Calculated properties

At the r2SCAN level, an O atom (bonded to 2 In and 2 Zn; 3.33 Å from the defect) at interstitial H (charge +1; as a hydroxyl; nearest metals In at 2.5 Å, Zn at 2.5 Å, In at 2.6 Å, In at 2.8 Å and In at 3.0 Å) in amorphous In-Ga-Zn oxide (In:Ga:Zn = 4:1:1) (remark: not checked against measurements; a learned potential made the glass; without the cell's charged background, about 0.2 eV higher per unit of positive charge; with the core hole its sign may differ) shows an initial-state O 1s binding-energy shift (relative to its element's mean in the defect-free film) of -0.52 eV and an initial-state O 1s binding-energy shift (relative to the same atom without the defect) of 0.04 eV. According to r2SCAN, an O atom (bonded to 1 In and 3 Zn; 3.22 Å from the defect) at an O vacancy (charge 0; the missing O was bonded to 1 In and 3 Zn; nearest metals Zn at 1.7 Å, Zn at 1.7 Å, Zn at 1.7 Å, In at 2.5 Å and In at 3.4 Å) in non-crystalline In-Zn oxide of metal composition In:Zn = 1:5 (remark: not checked against measurements; a learned potential made the glass; with the core hole its sign may differ) has an initial-state O 1s binding-energy shift (relative to its element's mean in the defect-free film) of 0.04 eV and an initial-state O 1s binding-energy shift (relative to the same atom without the defect) of 0.04 eV. According to r2SCAN, an O atom (bonded to 3 Ga; 3.75 Å from the defect) at an O vacancy with one H 3.0 Å away (charge -1; as H on metal; the missing O was bonded to 3 Ga; the metals nearest to the vacant site are Ga at 1.5 Å, Ga at 1.8 Å, Ga at 2.3 Å, Ga at 3.2 Å and Ga at 3.5 Å) in am-Ga2O3 (remark: not checked against measurements; a learned potential made the glass; metals trap two of the electrons; without the cell's charged background, about 0.2 eV higher per unit of positive charge; with the core hole its sign may differ) has an initial-state O 1s binding-energy shift (relative to its element's mean in the defect-free film) of -0.19 eV and an initial-state O 1s binding-energy shift (relative to the same atom without the defect) of 0.11 eV. According to r2SCAN, an O atom (bonded to 1 In and 3 Zn; 2.60 Å from the defect) at interstitial H (charge -1; as H on metal; nearest metals Zn at 1.7 Å, In at 1.8 Å, Zn at 2.7 Å, Zn at 2.8 Å and Zn at 3.0 Å) in amorphous In-Ga-Zn oxide (In:Ga:Zn = 2:1:3) (remark: not checked against measurements; a learned potential made the glass; usually not the lowest form at this charge; includes a lasting rearrangement of the glass; without the cell's charged background, about 0.2 eV higher per unit of positive charge; with the core hole its sign may differ) has an initial-state O 1s binding-energy shift (relative to its element's mean in the defect-free film) of -0.31 eV and an initial-state O 1s binding-energy shift (relative to the same atom without the defect) of -0.21 eV. According to r2SCAN, an O atom (bonded to 3 In and 1 Ga; 3.03 Å from the defect) at an O vacancy holding two H (charge +2; as one H on metal and a hydroxyl; the missing O was bonded to 2 In and 2 Ga; nearest metals Ga at 1.8 Å, Ga at 1.9 Å, In at 2.7 Å, In at 3.2 Å and Ga at 3.5 Å) in non-crystalline In-Ga oxide of metal composition In:Ga = 2:1 (remark: not checked against measurements; a learned potential made the glass; includes a lasting rearrangement of the glass; without the cell's charged background, about 0.2 eV higher per unit of positive charge; with the core hole its sign may differ) has an initial-state O 1s binding-energy shift (relative to its element's mean in the defect-free film) of -0.03 eV and an initial-state O 1s binding-energy shift (relative to the same atom without the defect) of 0.25 eV. According to r2SCAN, an O atom (of a hydroxyl; neighbours Ga at 1.84 Å (which has 4 O), Ga at 1.95 Å (4 O); H at 1.002 Å; 1.0 Å from the defect) at an O vacancy holding two H (charge +2; as one H on metal and a hydroxyl; the missing O was bonded to 3 Ga; nearest metals Ga at 1.8 Å, Ga at 2.1 Å, Ga at 2.1 Å, Ga at 3.1 Å and Ga at 3.6 Å) in non-crystalline In-Ga oxide of metal composition In:Ga = 1:5 (remark: not checked against measurements; a learned potential made the glass; without the cell's charged background, about 0.2 eV higher per unit of positive charge; with the core hole its sign may differ) has an initial-state O 1s binding-energy shift (relative to its element's mean in the defect-free film) of 1.00 eV and an initial-state O 1s binding-energy shift (relative to the same atom without the defect) of 1.54 eV. At the r2SCAN level, an O atom (bonded to 1 In, 1 Ga and 1 Zn; 3.85 Å from the defect) at interstitial H (charge -1; as a hydroxyl; nearest metals Ga at 2.3 Å, Zn at 2.4 Å, In at 3.0 Å, Ga at 3.1 Å and In at 3.1 Å) in amorphous In-Ga-Zn oxide (In:Ga:Zn = 1:1:2) (remark: not checked against measurements; a learned potential made the glass; it may ionize in a larger cell; metals trap two of the electrons, and in HSE06 such forms are almost never as stable as charge +1; without the cell's charged background, about 0.2 eV higher per unit of positive charge; with the core hole its sign may differ) shows an initial-state O 1s binding-energy shift (relative to its element's mean in the defect-free film) of -0.55 eV and an initial-state O 1s binding-energy shift (relative to the same atom without the defect) of -0.22 eV. According to r2SCAN, an O atom (bonded to 2 In and 2 Zn; 2.82 Å from the defect) at an O vacancy (charge 0; the missing O was bonded to 3 In and 1 Zn; nearest metals In at 2.1 Å, Zn at 2.1 Å, In at 2.1 Å, In at 2.4 Å and In at 3.8 Å) in non-crystalline In-Zn oxide of metal composition In:Zn = 5:1 (remark: not checked against measurements; a learned potential made the glass; it may ionize in a larger cell; with the core hole its sign may differ) has an initial-state O 1s binding-energy shift (relative to its element's mean in the defect-free film) of 0.04 eV and an initial-state O 1s binding-energy shift (relative to the same atom without the defect) of 0.43 eV. According to r2SCAN, an O atom (bonded to 2 In and 2 Ga; 3.42 Å from the defect) at interstitial H (charge -1; as a hydroxyl; nearest metals Ga at 2.3 Å, Ga at 2.5 Å, In at 2.5 Å, Ga at 2.9 Å and In at 3.0 Å) in amorphous In-Ga oxide (In:Ga = 1:2) (remark: not checked against measurements; a learned potential made the glass; metals trap two of the electrons, and in HSE06 such forms are almost never as stable as charge +1; includes a lasting rearrangement of the glass; without the cell's charged background, about 0.2 eV higher per unit of positive charge; with the core hole its sign may differ) has an initial-state O 1s binding-energy shift (relative to its element's mean in the defect-free film) of -0.05 eV and an initial-state O 1s binding-energy shift (relative to the same atom without the defect) of 0.26 eV. According to r2SCAN, an O atom (bonded to 2 In and 1 Zn; 3.33 Å from the defect) at two interstitial H from a split H2 (charge 0; as one H on metal and a hydroxyl; the metals nearest to either H are Zn at 1.6 Å, In at 2.7 Å, In at 2.8 Å, Zn at 2.8 Å and In at 3.1 Å) in amorphous mixed oxide of indium, gallium and zinc in the atomic proportions 2:1:2 (remark: not checked against measurements; a learned potential made the glass; with the core hole its sign may differ) has an initial-state O 1s binding-energy shift (relative to its element's mean in the defect-free film) of -0.06 eV and an initial-state O 1s binding-energy shift (relative to the same atom without the defect) of -0.04 eV. According to r2SCAN, an O atom (bonded to 2 Ga and 1 Zn; 3.19 Å from the defect) at interstitial H (charge -1; as H on metal; nearest metals Zn at 1.7 Å, Ga at 1.7 Å, Ga at 3.2 Å, Ga at 3.3 Å and Ga at 3.4 Å) in non-crystalline Ga-Zn oxide of metal composition Ga:Zn = 2:1 (remark: not checked against measurements; a learned potential made the glass; usually not the lowest form at this charge; includes a lasting rearrangement of the glass; without the cell's charged background, about 0.2 eV higher per unit of positive charge; with the core hole its sign may differ) has an initial-state O 1s binding-energy shift (relative to its element's mean in the defect-free film) of 0.26 eV and an initial-state O 1s binding-energy shift (relative to the same atom without the defect) of 0.14 eV. At the r2SCAN level, an O atom (bonded to 1 In, 1 Ga and 1 Zn; 1.84 Å from the defect) at interstitial H (charge -1; as a hydroxyl; nearest metals Zn at 2.3 Å, Zn at 2.4 Å, Ga at 2.6 Å, In at 2.6 Å and In at 3.0 Å) in amorphous mixed oxide of indium, gallium and zinc in the atomic proportions 1:3:2 (remark: not checked against measurements; a learned potential made the glass; metals trap two of the electrons, and in HSE06 such forms are almost never as stable as charge +1; without the cell's charged background, about 0.2 eV higher per unit of positive charge; with the core hole its sign may differ) shows an initial-state O 1s binding-energy shift (relative to its element's mean in the defect-free film) of -0.46 eV and an initial-state O 1s binding-energy shift (relative to the same atom without the defect) of 0.09 eV. According to r2SCAN, an O atom (bonded to 3 In and 1 Zn; 3.68 Å from the defect) at an O vacancy holding one H (charge +1; as H on metal; the missing O was bonded to 3 In; nearest metals In at 2.1 Å, In at 2.2 Å, In at 2.5 Å, Zn at 3.1 Å and Zn at 3.1 Å) in non-crystalline In-Zn oxide of metal composition In:Zn = 2:1 (remark: not checked against measurements; a learned potential made the glass; without the cell's charged background, about 0.2 eV higher per unit of positive charge; with the core hole its sign may differ) has an initial-state O 1s binding-energy shift (relative to its element's mean in the defect-free film) of -0.23 eV and an initial-state O 1s binding-energy shift (relative to the same atom without the defect) of 0.05 eV. At the r2SCAN level, an O atom (bonded to 3 In and 1 Zn; 2.71 Å from the defect) at an O vacancy (charge +2; the missing O was bonded to 2 In and 2 Zn; nearest metals In at 2.2 Å, Zn at 2.5 Å, Zn at 2.5 Å, Zn at 2.9 Å and Zn at 3.2 Å) in amorphous In-Ga-Zn oxide (In:Ga:Zn = 5:1:6) (remark: not checked against measurements; a learned potential made the glass; includes a lasting rearrangement of the glass; without the cell's charged background, about 0.2 eV higher per unit of positive charge; with the core hole its sign may differ) shows an initial-state O 1s binding-energy shift (relative to its element's mean in the defect-free film) of -0.37 eV and an initial-state O 1s binding-energy shift (relative to the same atom without the defect) of 0.07 eV. According to r2SCAN, an O atom (bonded to 3 In and 1 Ga; 2.39 Å from the defect) at an O vacancy (charge +2; the missing O was bonded to 2 In and 2 Ga; nearest metals Ga at 2.2 Å, Ga at 2.3 Å, In at 2.3 Å, In at 2.4 Å and Ga at 3.6 Å) in non-crystalline In-Ga oxide of metal composition In:Ga = 3:1 (remark: not checked against measurements; a learned potential made the glass; without the cell's charged background, about 0.2 eV higher per unit of positive charge; with the core hole its sign may differ) has an initial-state O 1s binding-energy shift (relative to its element's mean in the defect-free film) of 0.41 eV and an initial-state O 1s binding-energy shift (relative to the same atom without the defect) of 0.62 eV. At the r2SCAN level, an O atom (bonded to 1 In and 2 Ga; 3.20 Å from the defect) at an O vacancy (charge +2; the missing O was bonded to 1 In and 2 Ga; nearest metals In at 1.9 Å, Ga at 2.2 Å, Ga at 2.7 Å, Ga at 3.4 Å and Ga at 3.5 Å) in amorphous mixed oxide of indium, gallium and zinc in the atomic proportions 3:2:1 (remark: not checked against measurements; a learned potential made the glass; includes a lasting rearrangement of the glass; without the cell's charged background, about 0.2 eV higher per unit of positive charge; with the core hole its sign may differ) shows an initial-state O 1s binding-energy shift (relative to its element's mean in the defect-free film) of -0.29 eV and an initial-state O 1s binding-energy shift (relative to the same atom without the defect) of -0.27 eV.